Computed values

With r2SCAN meta-GGA, we obtain for AgCo5S8 in F-43m a modulus of rigidity (G) of 43.8 GPa, an elastic modulus (E) of 116 GPa, a Poisson's ratio of 0.32, a density ρ of 4.97 g/cm^3, a bulk modulus of 110 GPa and a universal anisotropy index A^U of 0.00.

With r²SCAN+rVV10, we obtain for Cs2RhCl4F2 in No. 12 an effective mass of holes in the b direction of 4.3 m₀, a hole effective mass along the c axis of 8.6 m₀ and a hole effective mass perpendicular to the bc plane of 44 m₀.

With r2SCAN meta-GGA, we obtain for TiFe22B6 in No. 225 a magnetic moment of 1.80 μB per atom.

With r²SCAN shifted to the HSE06 gap, we obtain for Zr2RuPtBi2 in No. 122 a static refractive index n(0) of 4.19, a high-frequency relative permittivity of 17.6, a refractive index at 589 nm of 5.64, an optical anisotropy Δn in the long-wavelength limit of 0.002, a Δn at 589 nm of 0.231 and a threshold energy for direct absorption of 1 per micrometer of 1.23 eV.

With r2SCAN meta-GGA, we obtain for ordered Mg0.2Zn0.8 in No. 63 a volume per atom of 15.6 A^3/atom.

Calculations on U2Co3Si in No. 194 with r2SCAN meta-GGA yield a PDOS(EF) of uranium 6d orbitals per eV per atom of U of 0.24, a PDOS(EF) of uranium 5f orbitals per eV per atom of U of 1.45, a PDOS(EF) of cobalt 3d orbitals per eV per atom of Co of 0.39 and a PDOS(EF) of silicon 3p orbitals per eV per atom of Si of 0.18.

With r2SCAN meta-GGA, we obtain for LaYAl2 in No. 44 a mean Bader atomic volume of lanthanum of 26.0 Å³, a mean Bader atomic volume of yttrium of 19.5 Å³ and a mean Bader atomic volume of aluminum of 28.6 Å³.

Calculations on Fe3InSnS2 in No. 166 with r2SCAN meta-GGA yield a modulus of rigidity (G) of 45.1 GPa, an elastic modulus (E) of 112 GPa, a Poisson's ratio of 0.24, a density ρ of 6.51 g/cm^3, a bulk modulus of 71.7 GPa and a universal anisotropy index A^U of 0.18.

Calculations on AgIn2SbTe2 in I-4m2 with r²SCAN+rVV10 yield an avg. Bader charge (Ag) of 0.13 e, an avg. Bader charge (In) of 0.69 e, an avg. Bader charge (Sb) of -0.51 e and an avg. Bader charge (Te) of -0.50 e.

With r²SCAN+rVV10, we obtain for Ba6Bi2SbAt3 in C2/m a calculated energy band gap of 1.19 eV.

Calculations on C20H22N2NiO10S2 in No. 2 with r²SCAN+rVV10 yield a H–O nearest-neighbor distance of 0.98 Å, a H–C nearest-neighbor distance of 1.08 Å, a N–C nearest-neighbor distance of 1.34 Å, a shortest C–C distance of 1.37 Å, an O–S nearest-neighbor distance of 1.46 Å and a N–Ni nearest-neighbor distance of 2.03 Å.

Calculations on Sc6SbP3S2 in C2/m with r2SCAN meta-GGA yield a Sb-site Vzz of -2.16 ×10²¹ V/m², an EFG asymmetry parameter η at the Sb site of 0.60, a size of the Sb NMR quadrupolar coupling CQ of 28.3 MHz, a max. NQR freq. (Sb) of 8.02 MHz, a S-site Vzz of -0.73 ×10²¹ V/m² and an EFG asymmetry parameter η at the S site of 0.24.